Calculations on C substituting for Si at the coincidence interface of Si-terminated NiSi2(111) with Si-terminated 3C-SiC(111) (substituting on the most open Si site, one solute atom per 1.13 nm², matched at 9:13 surface cells, rotated by 13.9°, SiC strained by 2.9% and 2.9%) with DFT (r2SCAN) (remark: not checked against measurements; an idealized interface, with no sites tried inside the SiC) yield a segregation energy from its most stable form, off the lattice sites beside an empty Si site, in bulk NiSi2 (negative if bound) of -0.85 eV.